DFT (r2SCAN) predicts that the La2SnTe(100) surface [I4_1/amd] (remark: on (100), next to La and Sn) has a r2SCAN H2(g) dissociative chemisorption barrier of 0.269 eV, a r2SCAN activation energy for dissociation of adsorbed H2 of 0.42 eV, a r²SCAN transition state energy for dissociative chemisorption of H2 of 0.27 eV and a r2SCAN final-state (FS) energy of H2 split into neighbouring adsorbates of 0.11 eV.
DFT (r2SCAN) gives the Sc4TaN5(31-2) surface [C2/m] (remark: on (31−2), next to N and Sc) a r2SCAN H2(g) dissociative chemisorption barrier of 0.49 eV, a r2SCAN activation energy for dissociation of adsorbed H2 of 0.59 eV, a r²SCAN transition state energy for dissociative chemisorption of H2 of 0.49 eV and a r2SCAN final-state (FS) energy of H2 split into neighbouring adsorbates of 0.35 eV.
DFT (r2SCAN) predicts that the HgAu2GeTe2Se2(001) surface [C2] (remark: on (001), next to Hg and Te) has a r2SCAN H2(g) dissociative chemisorption barrier of 0.601 eV and a r²SCAN transition state energy for dissociative chemisorption of H2 of 0.60 eV.
DFT (r2SCAN) gives the AgZn2InTe4(001) surface [I-42m] (remark: on (001), nearest to Te and Zn) a r2SCAN H2(g) dissociative chemisorption barrier of 1.289 eV, a r2SCAN final-state (FS) energy of H2 split into neighbouring adsorbates of 0.95 eV and a r²SCAN transition state energy for dissociative chemisorption of H2 of 1.29 eV.
DFT (r2SCAN) predicts that the (114) surface of CuIn3Sb2Te2 [P-4m2] (remark: on (114), next to In and Te) has a r2SCAN H2(g) dissociative chemisorption barrier of 1.193 eV, a r²SCAN transition state energy for dissociative chemisorption of H2 of 1.19 eV and a r2SCAN final-state (FS) energy of H2 split into neighbouring adsorbates of 0.70 eV.
DFT (r2SCAN) gives the CuHgAuSnTe3S(001) surface [Cm] (remark: on the first side of (001), next to Au) a r2SCAN H2(g) dissociative chemisorption barrier of 0.897 eV, a r2SCAN final-state (FS) energy of H2 split into neighbouring adsorbates of 0.67 eV and a r²SCAN transition state energy for dissociative chemisorption of H2 of 0.90 eV.
DFT (r2SCAN) gives the Sc6GeS4(130) surface [Cmcm] (remark: on (130), with the saddle 0.15 eV below the gas) a r2SCAN H2(g) dissociative chemisorption barrier of 0 eV.
DFT (r2SCAN) predicts that the Hg2ZnS3(010) surface [Cmc2_1] (remark: on (010), nearest to Hg and S) has a r2SCAN H2(g) dissociative chemisorption barrier of 1 eV, a r²SCAN transition state energy for dissociative chemisorption of H2 of 1.00 eV and a r2SCAN final-state (FS) energy of H2 split into neighbouring adsorbates of 0.15 eV.
DFT (r2SCAN) gives the Sc4O5(130) surface [I4/m] (remark: on (130), nearest to Sc) a r2SCAN H2(g) dissociative chemisorption barrier of 0.028 eV.
DFT (r2SCAN) predicts that the (210) surface of HfTaGe [Pnma] (remark: on (210), with the saddle 0.64 eV below the gas) has a r2SCAN H2(g) dissociative chemisorption barrier of 0 eV.
DFT (r2SCAN) predicts that the Th2Si3(10-10) surface [P6/mmm] (remark: on the first side of (10−10), next to Si and Th) has a r2SCAN H2(g) dissociative chemisorption barrier of 0.17 eV, a r2SCAN activation energy for dissociation of adsorbed H2 of 0.32 eV, a r²SCAN transition state energy for dissociative chemisorption of H2 of 0.17 eV and a r2SCAN final-state (FS) energy of H2 split into neighbouring adsorbates of -0.09 eV.
the study of a molecule's splitting in DFT (r2SCAN, on a path from the gas that only a learned potential relaxed) predicts that the Y2Ge(10-10) surface [P-62m] (remark: on (10−10)) has a r2SCAN H2(g) dissociative chemisorption barrier of 0 eV.
DFT (r2SCAN) predicts that the YZr2N3(103) surface [Immm] (remark: on (103), next to N and Zr) has a r2SCAN H2(g) dissociative chemisorption barrier of 0.429 eV, a r2SCAN activation energy for dissociation of adsorbed H2 of 0.53 eV, a r²SCAN transition state energy for dissociative chemisorption of H2 of 0.43 eV and a r2SCAN final-state (FS) energy of H2 split into neighbouring adsorbates of 0.08 eV.
DFT (r2SCAN) gives the CuGeAsS(11-20) surface [R3m] (remark: on (11−20), next to As and Ge) a r2SCAN H2(g) dissociative chemisorption barrier of 0.533 eV, a r2SCAN final-state (FS) energy of H2 split into neighbouring adsorbates of -0.68 eV and a r²SCAN transition state energy for dissociative chemisorption of H2 of 0.53 eV.
DFT (r2SCAN) gives the BiIn3Te3(010) surface [Cm] (remark: on (010), next to In and Te) a r2SCAN H2(g) dissociative chemisorption barrier of 0.772 eV, a r²SCAN transition state energy for dissociative chemisorption of H2 of 0.77 eV and a r2SCAN final-state (FS) energy of H2 split into neighbouring adsorbates of 0.72 eV.
DFT (r2SCAN) gives the Hf3GaN(130) surface [Cmcm] (remark: on (130), with the saddle 0.52 eV below the gas) a r2SCAN H2(g) dissociative chemisorption barrier of 0 eV.
DFT (r2SCAN) gives the Ag6In(31-1) surface [C2/m] (remark: on (31−1), nearest to Ag) a r2SCAN H2(g) dissociative chemisorption barrier of 1.112 eV, a r²SCAN transition state energy for dissociative chemisorption of H2 of 1.11 eV and a r2SCAN final-state (FS) energy of H2 split into neighbouring adsorbates of 0.21 eV.
DFT (r2SCAN) predicts that the MgZn2S3(010) surface [Cmc2_1] (remark: on (010), next to Mg and S) has a r2SCAN H2(g) dissociative chemisorption barrier of 0.872 eV, a r2SCAN activation energy for dissociation of adsorbed H2 of 1.04 eV, a r²SCAN transition state energy for dissociative chemisorption of H2 of 0.87 eV and a r2SCAN final-state (FS) energy of H2 split into neighbouring adsorbates of 0.86 eV.
DFT (r2SCAN) predicts that the Ba2Nb5O9(001) surface [P4/mmm] (remark: on the BaO side of (001), next to Ba and O) has a r2SCAN H2(g) dissociative chemisorption barrier of 0.27 eV, a r2SCAN final-state (FS) energy of H2 split into neighbouring adsorbates of 0.26 eV and a r²SCAN transition state energy for dissociative chemisorption of H2 of 0.27 eV.
DFT (r2SCAN) gives the (100) surface of In3AlP4 [P-43m] (remark: on (100), next to In and P) a r2SCAN H2(g) dissociative chemisorption barrier of 0.601 eV, a r2SCAN final-state (FS) energy of H2 split into neighbouring adsorbates of -0.43 eV and a r²SCAN transition state energy for dissociative chemisorption of H2 of 0.60 eV.
DFT (r2SCAN) predicts that the Ca2Ga3(331) surface [Fdd2] (remark: on the second side of (331), with the saddle 0.01 eV below the gas) has a r2SCAN H2(g) dissociative chemisorption barrier of 0 eV.
DFT (r2SCAN) predicts that the Y4GaN3(0001) surface [P6_3/mmc] (remark: on the Y side of (0001), nearest to Y) has a r2SCAN H2(g) dissociative chemisorption barrier of 0.157 eV and a r²SCAN transition state energy for dissociative chemisorption of H2 of 0.16 eV.
DFT (r2SCAN) gives the NaAgGe(010) surface [Pnma] (remark: on (010), next to Ag and Ge) a r2SCAN H2(g) dissociative chemisorption barrier of 0.74 eV and a r²SCAN transition state energy for dissociative chemisorption of H2 of 0.74 eV.
DFT (r2SCAN) predicts that the CdAlBiTe(11-20) surface [R3m] (remark: on (11−20), next to Al and Bi) has a r2SCAN H2(g) dissociative chemisorption barrier of 0.981 eV, a r2SCAN final-state (FS) energy of H2 split into neighbouring adsorbates of 0.19 eV and a r²SCAN transition state energy for dissociative chemisorption of H2 of 0.98 eV.